HSE06-D3//r2SCAN+rVV10 run on RuCp2 adsorbed on Ge(100)-(2×1), with one SH and one H on each dimer, and every SH on the same side of the row, adsorbed without dissociation, 0.78/nm² (remark: not checked against measurements) finished: adsorption energy, negative when adsorption is favourable = -0.80 eV
vdW-DF2 run on aniline adsorbed on TiN(111), with a full layer of F in the places of the next N, adsorbed without dissociation, 1.08/nm² (remark: not checked against measurements; an idealized termination) finished: adsorption energy, negative when adsorption is favourable = -0.50 eV
RPBE//rev-vdW-DF2 run on Al(N(CH3)2)3 adsorbed on Al/Cu-terminated η2-CuAl(001) (axes b < c < a) (remark: the same calculation in rev-vdW-DF2 missed its lab check) finished: surface binding energy of the adsorbate, Eb (negative if bound) = -1.33 eV, formation energy ΔEf with respect to solid aluminum and gaseous CH4, NH3 and H2 = 5.12 eV
rev-vdW-DF2 run on clean TiC(100) with adsorbed MoO2Cl2, adsorbed without dissociation, 0.82/nm² (remark: the same calculation in r2SCAN+rVV10 missed its lab check) finished: adsorption energy, negative when adsorption is favourable = -3.27 eV